When Re replacing W next to a missing Se atom in 2H-tungsten diselenide (2H polytype, at the measured lattice, charge +1, atom: W with 5 Se at 2.49 to 2.53 Å and 1 Re at 3.07 Å, 2.5 Å from the defect) is calculated with PBEsol ΔSCF on r2SCAN geometries (remark: such values missed their lab check, which had only other elements; less sure, as charge may have moved towards the hole), the W 4f core-level shift relative to the perfect crystal is 0.45 eV.